Calculated properties

Calculations on Pd5NiSi3 in Amm2 with PBEsol yield a density of states within about 0.4 eV of the Fermi energy of 0.251 states/eV per atom and a highest zone-center phonon frequency of the computed cell of 387.9 1/cm.